First-principles data

At the HSE06 level, a molybdenum–fluorine defect pair (Mo_{In}–F_{i}) in c-indium oxide (charge 0, spin 1, on the In site with 6 O at a mean 2.19 Å, about C1 symmetry, nucleus: In with 6 O at 2.13 to 2.25 Å, 3.34 Å from the atom with the most spin) (remark: rough, as it's sensitive to the k-mesh; the isotropic part lacks core polarization) shows a ¹¹⁵In isotropic hyperfine constant of 127 MHz and an anisotropic ¹¹⁵In hyperfine interaction constant b (A∥ = a + 2b) of 2.46 MHz.
At the DD-PBE0 on HSE06 geometries level, an oxygen monovacancy (VO) in IGZO [#10] (Ga and Zn ordered in rows, charge +1, spin 1/2, on the O site with 3 In and 1 Zn at a mean 2.12 Å, about Cs symmetry, nucleus: In with 5 O at 2.12 to 2.22 Å, 3.42 Å from the atom with the most spin, mean of 2 alike) (remark: this charge is never the stable one; the isotropic part lacks core polarization) shows a ¹¹⁵In isotropic hyperfine constant of 798 MHz and an anisotropic ¹¹⁵In hyperfine interaction constant b (A∥ = a + 2b) of 25.4 MHz.